Computed values

Within DFT (r2SCAN), La4PdO7 [C2/m] (-3% uniaxial strain along [100]) (remark: doubtful) is found to have an electron effective mass of 0.48 electron masses.
Within hybrid DFT (HSE06), pyrite-type titania is found to have an electron effective mass of 0.78 electron masses. Experimentally, TiO2 (anatase, I41/amd) has an electron mass of 1 m_e (smallest effective mass, slightly oxygen-deficient).
Pb2SnZnS4 [P4/mmm] was studied in DFT (r2SCAN) (remark: doubtful), where its electron effective mass equals 0.42 electron masses.
Within DFT (PBEsol), CsH5P2O8 [P-1] ((100) plane strained biaxially by +3%) is found to have an electron effective mass of 0.51 electron masses.
C6Cl6 [P21/c] was studied in r²SCAN+D3(BJ)-ATM, where its electron effective mass equals 0.80 electron masses.
Within DFT (PBEsol), ordered Cd0.5Zn0.5Se [Pmc2_1] is found to have an electron effective mass of 0.07 electron masses.
Within mTASK, La2CrAlO6 [P4/mmm] (remark: not the ground state) is found to have an electron effective mass of 0.60 electron masses.
Ba2SrCaP2O [Cmme] was studied in AM05, where its electron effective mass equals 0.19 electron masses.
LaSO [Cmce] ((010) plane strained biaxially by -1.2%) was studied in DFT (PBEsol), where its electron effective mass equals 0.63 electron masses.
zirconium molybdate (ZrMo2O8) [C2/m] (+1.6% axial strain along [001] at fixed cross-section) was studied in DFT (r2SCAN), where its electron effective mass equals 1.01 electron masses.
Within DFT (r2SCAN), Cd5BeS3Te3 [Cm] (-1.2% biaxial strain in the (001) plane) is found to have an electron effective mass of 0.15 electron masses.
NaScSe2 [P3m1] (in the CuScSe2 lattice) was studied in HSEsol (remark: doubtful), where its electron effective mass equals 0.91 electron masses.
B6P5As [Cm] was studied in DFT (PBEsol) (remark: doubtful), where its electron effective mass equals 0.31 electron masses.
ordered Sr0.5Ca0.5O [R-3m] ((0001) plane strained biaxially by -1%) was studied in DFT (PBEsol), where its electron effective mass equals 0.52 electron masses.
Within r²SCAN+D4, thiourea (CH4N2S) [Pnma] is found to have an electron effective mass of 1.46 electron masses.
AuGaS2 [P4_2/m] was studied in TASK, where its electron effective mass equals 1.17 electron masses.
Al2CuAgO4 [P-6m2] was studied in WC, where its electron effective mass equals 0.72 electron masses.
Ga4BP5 [I-4m2] was studied in DFT (r2SCAN), where its electron effective mass equals 0.36 electron masses.
Within r²SCAN+D3(BJ), Ga8Te5Se3 [Pm] (Pm order with 36% unlike pairs) (remark: doubtful) is found to have an electron effective mass of 0.22 electron masses.
Within DFT-LDA, h-BN [P63/mmc] (-3.6% uniaxial strain along [1-100]) is found to have an electron effective mass of 0.51 electron masses.
Within DFT (PBEsol), BaCu2O2 [I4_1/amd] is found to have an electron effective mass of 0.34 electron masses.
C6H4BrNO [P2_1] (8 GPa) was studied in rVV10, where its electron effective mass equals 2.84 electron masses.
Within r²SCAN+rVV10, C2I4O2Pt2 [C2/c] (6 GPa) is found to have an electron effective mass of 0.73 electron masses.
Within rev-vdW-DF2, GaAlSe3 [Cmc2_1] ([001] axis strained uniaxially by -1%) is found to have an electron effective mass of 0.13 electron masses.